Computed values

## product complex of the gas-phase silylation NbCp(CO)4 + SiH4 → Nb(SiH3)(CO)4 + CpH, singlet
r2SCAN-D4//ωB97X-D3(BJ) results
remark: not checked against measurements
enthalpy at 298 K relative to the separated reactants: 109.1 kJ/mol

## SiH3CH3 adsorbed on Co/Si-terminated CoSi(100) precovered with 3.4 CH2CHCH2 per nm², 1.17 nm² cell
RPBE//rev-vdW-DF2 results
remark: the same calculation in rev-vdW-DF2 missed its lab check on clean surfaces; the layer rearranges into a higher form than its reference, and a lower one may exist
adsorption energy (negative if bound): 0.56 eV

## the gas-phase abstraction Cu(hfac)(cod) + H → Cu(cyclo[CH2CH2CHCHCH2CHCHCH])(hfac) + H2, cod: 1,5-cyclooctadiene, hfac: hexafluoroacetylacetonate
transition-state theory with Eckart tunneling on PW6B95-D3(BJ)//ωB97X-D3(BJ) results
remark: not checked against measurements
log10 of the rate constant in cm³ molecule⁻¹ s⁻¹ (100 °C, high-pressure limit): -11.9
log10 of the rate constant in cm³ molecule⁻¹ s⁻¹ (200 °C, high-pressure limit): -11.7
log10 of the rate constant in cm³ molecule⁻¹ s⁻¹ (300 °C, high-pressure limit): -11.5
log10 of the rate constant in cm³ molecule⁻¹ s⁻¹ (400 °C, high-pressure limit): -11.3

## interstitial O near the interface of amorphous Al2O3 on amorphous In3GaZn2O8, 0.3 Å into the amorphous Al2O3 from interface 1, bonded to 3 Al at charge 0, bonded to 3 Al + 1 In at charge -2, Fermi level at the VBM of amorphous In3GaZn2O8, against O2 molecules
r2SCAN results
remark: one site in one model; the defect moves or rebonds away from this site; not checked against measurements
formation energy (charge 0): 0.95 eV

## antipolar Pbca Hf0.5Zr0.5O2 (010) slab in vacuum (6 cation layers), indexed on a 10.0 × 5.2 × 5.1 Å cell, Hf and Zr in alternate planes, with 2 × (O replaced by NH) on each face per 51 Å² cell
r2SCAN+rVV10 results
remark: not checked against measurements; sensitive to the arrangement of H
mean bond length of O bound to 3 cations (at the face with the lower vacuum level): 2.09 Å
mean Bader charge of O bound to 3 cations (at the face with the lower vacuum level): -1.33 e
mean bond length of O bound to 4 cations (at the face with the lower vacuum level): 2.26 Å
mean Bader charge of O bound to 4 cations (at the face with the lower vacuum level): -1.38 e

## α-cristobalite SiO2(101) with 4.9 single silanols per nm², band of the Si-O stretch of OH bonded to Si (mixed with the motion of the slab's own bonds; the lower in wavenumber of 2 such; one mode per cell) at the reacting site after the step O-H* + SiH3(NiPr2) → O-SiH3* + HNiPr2, 1.6 nm² cell
PBEsol results
remark: not checked against measurements; another conformer than in r2SCAN+rVV10; the product may have lower forms; rough, from few k-points
infrared intensity (per cell, summed over both in-plane directions): 59 km/mol

## clean ZrN(100) surface, ordered monolayer of the thiol C6H6S (R-SH → RS* + ½ H2, R = phenyl), 4.77 molecules per nm², 2 per cell
optB88-vdW on rev-vdW-DF2 geometries results
remark: not checked against measurements; noisy by about 0.05 eV
work function of the uncoated surface: 2.72 eV

## indium gallium oxide (amorphous, 1 In per 5 Ga), O atom (bonded to 3 Ga; 2.50 Å from the defect) at interstitial H (charge -1; as H on metal; nearest metals Ga at 1.5 Å, Ga at 2.3 Å, Ga at 2.9 Å, Ga at 3.3 Å and In at 3.4 Å)
LAK on r2SCAN geometries results
remark: such values missed their lab check; a learned potential made the glass; usually not the lowest form at this charge
quadrupole coupling C_Q of ¹⁷O: 5.53 MHz